{"compound": "C10H11ClCuN4O", "space_group": "P-1", "method": "r2SCAN+rVV10", "electron effective mass [m₀]": 42.00}
{"compound": "Rh2MoO6", "space_group": "P4_2/mnm", "method": "HSE06+SOC", "electron effective mass [m₀]": 0.77}
{"compound": "Cs2SnIBrCl2", "space_group": "I4mm", "method": "r2SCAN+rVV10", "electron effective mass [m₀]": 0.36}
{"compound": "TlCuAlF6", "space_group": "C2", "method": "DFT (r2SCAN)", "electron effective mass [m₀]": 22.00}